Computed values

We ran PET-OMAD-S (machine-learned potential) on a Sr_La center (next to 3 S and 3 Se) in La₈AsSe₄S₃ (R-3m) (1-in-16 replacement) and found that its substitution energy is -0.14 eV.
When a Hf_Zr center (next to 5 Rh and 3 Ru) in Zr₃RuRh₂ (P-3m1) (1-in-18 replacement) is calculated with MS-PBEl (remark: doubtful: it includes the strain energy of another functional's geometry), the substitution energy is -0.21 eV.
We ran GAM on a Se_S center in RaS₂ (C2/c) (1-in-16 replacement) (remark: doubtful: it includes the strain energy of another functional's geometry) and found that its substitution energy is 0.23 eV.
We ran r2SCAN-L on a Hf_Y center in La₅Y₃Sb₈ (R-3m) (1-in-6 replacement) (remark: doubtful: it includes the strain energy of another functional's geometry) and found that its substitution energy is 1.78 eV.
When Pb substituting for Tl in KTlTe2 (I4/mcm) (1 in 8) is calculated with PBEsol (remark: doubtful: it includes the strain energy of another functional's geometry), the substitution energy is -0.13 eV.
We ran HSE06 on Na substituting for K in K2Te3 (Pnma) (1 in 24) and found that its substitution energy is 0.49 eV.
We ran HSE06 on a Sc_Hf center in Hf₄Co₇Ge₆ (Im-3m) (1-in-8 replacement) and found that its substitution energy is -0.70 eV.
We ran rVV10 on P substituting for S in MoSCl3 (P-1) (1 in 8) and found that its substitution energy is 0.51 eV.
We ran HSE06+D3(BJ) on P substituting for Se (site 2 of 5) in Hf5S3Se5Te2 (P3m1) (1 in 15) and found that its substitution energy is 1.59 eV.
We ran PBEsol on a Te_Br center (6-fold site) in ordered Rb₀.₅Li₀.₅Br (P4/nmm) (1-in-16 replacement) (remark: doubtful: the cell's symmetry or starting geometry may have kept it from a lower structure) and found that its substitution energy is 3.35 eV.
We ran HSE06 on an As_P center in Ag₂CuPS₄ (I-4) (1-in-4 replacement) (remark: doubtful: it includes the strain energy of another functional's geometry) and found that its substitution energy is 0.90 eV.
We ran r²SCAN on a F_O center (4-fold site) in Zr₃SiO₈ (I-42m) (1-in-32 replacement) and found that its substitution energy is 1.82 eV.
We ran PET-OMat-S (machine-learned potential) on a Se_S center in CsCu₃S₂ (P-3m1) (1-in-12 replacement) and found that its substitution energy is 0.29 eV.
We ran HSE06 on a Ti_In center (site 1 of 4) in In₄Al₃PAs₆ (R3m) (1-in-12 replacement) (remark: doubtful: it includes the strain energy of another functional's geometry) and found that its substitution energy is -0.05 eV.
When a Na_Ca center (site 3 of 3) in Ca₅ZnO₆ (C2/m) (1-in-20 replacement) is calculated with r²SCAN, the substitution energy is 4.82 eV.
We ran MACE-MPA-0 (machine-learned potential) on a Cu_Ta center (site 2 of 2) in TaSe₃ (P2₁/m) (1-in-8 replacement) (remark: doubtful: it includes the strain energy of another functional's geometry) and found that its substitution energy is 3.20 eV.